We ran HSEsol on RbLiCu2Br4 (I222) and found that its shear sound speed (polycrystalline) is 1.141 km/s and its Debye temperature derived from elastic moduli is 123.9 K.

When InNi2PdSb (P3m1, #156) (under 10 GPa) is calculated with DFT-HSE06, the volume per atom is 15.3 A^3/atom.